An O atom (bonded to P, and to Hf of the surface) of intact adsorbed BuPO3H2 on hydroxylated monoclinic HfO2(-111), with 2.3 terminal OH and 2.3 bridging OH per nm² (coverage 0.76 per nm²) was studied in r2SCAN on r2SCAN+rVV10 geometries (remark: at best metastable, as a reacted form is lower), where its ground-state Bader charge of O equals -1.50 e, its final-state Bader charge of O, including the core-hole charge equals -0.86 e and its Bader electrons gained by the adsorbate upon core-hole creation (overestimates the charge transfer) equals 0.17.
Within r2SCAN, B on Si's site next to interstitial H in α-quartz SiO2 [P3221] (charge 0, atom: O with 1 H at 0.97 Å and 1 Si at 1.63 Å, 1.0 Å from the defect) is found to have a ground-state Bader charge of O of -1.48 e and a change in O Bader charge relative to the perfect crystal of 0.14 e.
Within r2SCAN, a C–C defect pair (C_O–C_Al) in alpha-alumina [R-3c] (q = -3) is found to have a net atomic charge from Bader analysis for one O atom 2.3 Å from the center of the defect of -1.61 e, a net atomic charge from Bader analysis for one O atom 2.4 Å from the center of the defect of -1.61 e, a net atomic charge from Bader analysis for one Al atom 2.4 Å from the center of the defect of 2.49 e, a net atomic charge from Bader analysis for one Al atom 2.5 Å from the center of the defect of 2.48 e, a net atomic charge from Bader analysis for one Al atom 2.6 Å from the center of the defect of 2.49 e and an average Bader charge of 2 O atoms 2.6 Å from the defect center of -1.64 e.